Computed values

* cubic radium yttrium osmium oxide Ra2YOsO6 [Fm-3m, cubic], substitutional sulfur impurity at the oxygen site (S(O)), 1 in 18: r²SCAN+D3(BJ) (remark: not the ground state) net spin magnetisation per cell 9 μ_B, maximum site-projected spin moment 1.611 μ_B